[DFT-r2SCAN] defect chalcopyrite ZnIn₂Se₄, (001)-plane biaxial strain: +0.75%: static ε_r = 10
[DFT-PBE] cubic BaZrO₃, (110)-plane biaxial strain: -1.6%: static ε_r = 59 [lab value: unstrained BaZrO3 (Pm-3m): static permittivity 43 (ceramic, at 1 MHz)]
[DFT-PBEsol] anatase-type ZrO₂: static ε_r = 16 [lab value: ZrO2 (phase not stated): static permittivity 25]
[PBE+D3(BJ)] 2H-WSe₂, (0001) in-plane biaxial strain of +1.6%, no out-of-plane cell relaxation: static ε_r = 13 [lab value: unstrained WSe2 (P63/mmc): static permittivity 16 (in the basal plane)]
[DFT-PBEsol] ordered Mg₀.₂₅Cd₀.₂₅Zn₀.₅S (space group P3m1), (0001)-plane biaxial strain: -1%: static ε_r = 9
[PBE+D3(BJ)] Sc2H3Br3 (space group R32): static ε_r = 11
[DFT-PBE] Al₆P₂NAs₃ (space group P31m) (remark: doubtful): static ε_r = 12
[DFT-PBEsol] AlN (aluminum nitride), uniaxially strained by +1% along [11̄00]: static ε_r = 9 [lab value: unstrained AlN (wurtzite, P63mc): static permittivity 9 (at 1 MHz)]
[DFT-PBE] ordered Mg₀.₅Zn₀.₅O (space group P3m1), (0001)-plane biaxial strain: +0.5%: static ε_r = 8
[DFT-PBE] hexagonal La₂O₃, (0001)-plane biaxial strain: -0.5%: static ε_r = 30 [lab value: unstrained La2O3 (hexagonal, P-3m1): static permittivity 30]
[DFT-r2SCAN] ordered BaZr₀.₅Ti₀.₅O₃ (space group Fm3̄m): static ε_r = 127
[DFT-PBE] ordered Sc₀.₁₂₅Al₀.₈₇₅N (space group Pm): static ε_r = 10
[DFT-PBE] rutile HfO₂ (space group P4₂/mnm): static ε_r = 28 [lab value: HfO2 (phase not stated): static permittivity 25 (298 K)]
[DFT-PBE] MgCN₂ (space group R3̄m): static ε_r = 9
[DFT-PBE] LaYO₃ (lanthanum yttrium oxide) (space group P3m1): static ε_r = 24 [lab value: LaYO3 (Pnma): static permittivity 29 (film, La2O3 and Y2O3 combined 1:1)]
[DFT-PBE] AgTaS₃ (silver tantalum sulfide) (space group R3c) (remark: doubtful): static ε_r = 30
[PBE+D3(BJ)] Au₂WS₄ (gold tungsten sulfide) (space group P4̄2m), uniaxially strained by +1.5% along [110] (remark: doubtful): static ε_r = 8
[PBE+D3(BJ)] SnPtS₄ (tin platinum sulfide) (space group C2/m), (001) in-plane biaxial strain of +3%, no out-of-plane cell relaxation (remark: doubtful): static ε_r = 15
[DFT (LDA)] NaH (sodium hydride) (space group Fm3̄m): static ε_r = 9
[DFT-PBE] B3 AlP: static ε_r = 10 [lab value: static permittivity 9.9 (zincblende)]
[DFT-PBE] ScAlN2 (space group R-3m): static ε_r = 34
[DFT-r2SCAN] ScInN2 (space group R-3m), +1.6% biaxial strain in the (0001) plane: static ε_r = 47
[DFT-PBEsol] CaZnO₂ (calcium zinc oxide) (space group R3m): static ε_r = 10
[PBE+D3(BJ)] ordered WS₁.₅Se₀.₅ (space group P3m1), (0001)-plane biaxial strain: +0.5%: static ε_r = 12